Simulation summary

| Crystal | Space group | Method | Result |
|---|---|---|---|
| RhPt | P4/mmm, no. 123 | DFT (r2SCAN) | rhodium 4d occupation number per atom 8.2; centre of gravity of the occupied Rh 4d states with respect to the Fermi energy -2.82 eV; platinum 5d occupation number per atom 8.8; centre of gravity of the occupied Pt 5d states with respect to the Fermi energy -3.89 eV |
| BaZn2SnBi | P4/nmm, no. 129 | r2SCAN+rVV10 | tin 5p occupation number per atom 4.1; centre of gravity of the occupied Sn 5p states with respect to the Fermi energy -2.50 eV; bismuth 6s occupation number per atom 1.9; centre of gravity of the occupied Bi 6s states with respect to the Fermi energy -11.29 eV; bismuth 6p occupation number per atom 4.1; centre of gravity of the occupied Bi 6p states with respect to the Fermi energy -3.09 eV |
| NbCo5 | F-43m | DFT (r2SCAN) | niobium 4d occupation number per atom 4.5; centre of gravity of the occupied Nb 4d states with respect to the Fermi energy -3.06 eV; cobalt 3d occupation number per atom 7.7; centre of gravity of the occupied Co 3d states with respect to the Fermi energy -2.98 eV |
| LaRhCuSn2 | P21/m | DFT (r2SCAN) | copper 3d occupation number per atom 9.7; centre of gravity of the occupied Cu 3d states with respect to the Fermi energy -3.13 eV; tin 5s occupation number per atom 1.4; centre of gravity of the occupied Sn 5s states with respect to the Fermi energy -7.71 eV; tin 5p occupation number per atom 2.8; centre of gravity of the occupied Sn 5p states with respect to the Fermi energy -2.81 eV |
| Ba4Se2IBr | P2/m, no. 10 | r2SCAN+rVV10 | barium 5p occupation number per atom 6.0; centre of gravity of the occupied Ba 5p states with respect to the Fermi energy -14.97 eV; selenium 4p occupation number per atom 5.4; centre of gravity of the occupied Se 4p states with respect to the Fermi energy -3.93 eV; iodine 5p occupation number per atom 5.7; centre of gravity of the occupied I 5p states with respect to the Fermi energy -5.72 eV |
| C21H36O8 | P1, no. 1 | r2SCAN+rVV10 | carbon 2p occupation number per atom 2.8; normalized first moment of the occupied C 2p projected density of states about the VBM -4.24 eV; hydrogen 1s occupation number per atom 0.7; normalized first moment of the occupied H 1s projected density of states about the VBM -4.60 eV; oxygen 2p occupation number per atom 4.6; normalized first moment of the occupied O 2p projected density of states about the VBM -3.44 eV |
| BiNiIrO6 | P42nm | r2SCAN+U | iridium 5d occupation number per atom 6.3; normalized first moment of the occupied Ir 5d projected density of states about the VBM -4.23 eV; oxygen 2p occupation number per atom 4.9; normalized first moment of the occupied O 2p projected density of states about the VBM -3.50 eV |
| Y2Cu3Sn6 | I4mm, no. 107 | DFT (r2SCAN) | tin 5p occupation number per atom 2.8; centre of gravity of the occupied Sn 5p states with respect to the Fermi energy -3.08 eV |
| SrGa2TiO6 | C2/c, no. 15 | DFT (r2SCAN) | gallium 4s occupation number per atom 0.5; normalized first moment of the occupied Ga 4s projected density of states about the VBM -5.30 eV; gallium 4p occupation number per atom 0.7; normalized first moment of the occupied Ga 4p projected density of states about the VBM -3.12 eV; titanium 3d occupation number per atom 2.1; normalized first moment of the occupied Ti 3d projected density of states about the VBM -2.61 eV |
| Ca2Ga3Si | Cm, no. 8 | DFT (r2SCAN) | gallium 4s occupation number per atom 1.2; centre of gravity of the occupied Ga 4s states with respect to the Fermi energy -6.52 eV; gallium 4p occupation number per atom 2.5; centre of gravity of the occupied Ga 4p states with respect to the Fermi energy -3.15 eV; silicon 3p occupation number per atom 3.2; centre of gravity of the occupied Si 3p states with respect to the Fermi energy -3.22 eV |
| Ba3Ag4 | C2/m | DFT (r2SCAN) | barium 5p occupation number per atom 6.0; centre of gravity of the occupied Ba 5p states with respect to the Fermi energy -14.39 eV; silver 4d occupation number per atom 9.9; centre of gravity of the occupied Ag 4d states with respect to the Fermi energy -4.90 eV |
| LaRhPdSnSb | P4/nmm, no. 129 | DFT (r2SCAN) | antimony 5s occupation number per atom 1.5; centre of gravity of the occupied Sb 5s states with respect to the Fermi energy -9.96 eV; antimony 5p occupation number per atom 3.4; centre of gravity of the occupied Sb 5p states with respect to the Fermi energy -3.35 eV |
| Tl2CrSnF6 | Pmmn, no. 59 | r2SCAN+U | tin 5s occupation number per atom 1.6; normalized first moment of the occupied Sn 5s projected density of states about the VBM -5.50 eV; tin 5p occupation number per atom 0.9; normalized first moment of the occupied Sn 5p projected density of states about the VBM -5.71 eV; fluorine 2p occupation number per atom 5.6; normalized first moment of the occupied F 2p projected density of states about the VBM -5.91 eV |
| Sc2GeO5 | C2/c | DFT (r2SCAN) | oxygen 2p occupation number per atom 5.0; normalized first moment of the occupied O 2p projected density of states about the VBM -1.85 eV |
| LuPd2Si2 | I4/mmm, no. 139 | DFT (r2SCAN) | silicon 3p occupation number per atom 3.0; centre of gravity of the occupied Si 3p states with respect to the Fermi energy -3.90 eV |
| C24H24CuN6O14S2 | P-1 | r2SCAN+rVV10 | carbon 2p occupation number per atom 2.4; normalized first moment of the occupied C 2p projected density of states about the VBM -5.63 eV; oxygen 2p occupation number per atom 4.6; normalized first moment of the occupied O 2p projected density of states about the VBM -4.36 eV; sulfur 3p occupation number per atom 3.9; normalized first moment of the occupied S 3p projected density of states about the VBM -3.89 eV |
| La6CoRh2Pd | R3, no. 146 | DFT (r2SCAN) | rhodium 4d occupation number per atom 8.3; centre of gravity of the occupied Rh 4d states with respect to the Fermi energy -2.74 eV; palladium 4d occupation number per atom 9.2; centre of gravity of the occupied Pd 4d states with respect to the Fermi energy -3.69 eV |
| EuRhF6 | Fm-3m, no. 225 | DFT (r2SCAN) | fluorine 2p occupation number per atom 5.5; normalized first moment of the occupied F 2p projected density of states about the VBM -4.16 eV |
| RbNa2In3I6 | C2/m, no. 12 | r2SCAN+rVV10 | rubidium 4p occupation number per atom 6.0; normalized first moment of the occupied Rb 4p projected density of states about the VBM -10.76 eV; indium 5s occupation number per atom 2.0; normalized first moment of the occupied In 5s projected density of states about the VBM -2.90 eV; indium 5p occupation number per atom 1.0; iodine 5p occupation number per atom 5.5 |
| Pd3Ag2Ga8 | P2/m, no. 10 | DFT (r2SCAN) | palladium 4d occupation number per atom 9.3; centre of gravity of the occupied Pd 4d states with respect to the Fermi energy -3.89 eV; silver 4d occupation number per atom 9.7; centre of gravity of the occupied Ag 4d states with respect to the Fermi energy -5.68 eV; gallium 4s occupation number per atom 1.2; centre of gravity of the occupied Ga 4s states with respect to the Fermi energy -6.51 eV |
| Sr2Pt7 | R-3m | DFT (r2SCAN) | platinum 5d occupation number per atom 9.1; centre of gravity of the occupied Pt 5d states with respect to the Fermi energy -3.12 eV |
| Pt5Cu2Ga | Pbam, no. 55 | DFT (r2SCAN) | gallium 4p occupation number per atom 2.3; centre of gravity of the occupied Ga 4p states with respect to the Fermi energy -4.78 eV |
| FrYTe4 | P4/nbm, no. 125 | r2SCAN+rVV10 | yttrium 4d occupation number per atom 1.9; tellurium 5s occupation number per atom 1.8; normalized first moment of the occupied Te 5s projected density of states about the VBM -11.50 eV; tellurium 5p occupation number per atom 4.4; normalized first moment of the occupied Te 5p projected density of states about the VBM -3.00 eV |
| Ba(OH)Br | P6_3mc, no. 186 | DFT (r2SCAN) | bromine 4p occupation number per atom 5.8; normalized first moment of the occupied Br 4p projected density of states about the VBM -0.71 eV |